Zr₀.₇₅Sc₀.₂₅Ni₂Sn in Fm3̄m, #225, configurationally random alloy by r²SCAN -> E_f -0.51 eV/atom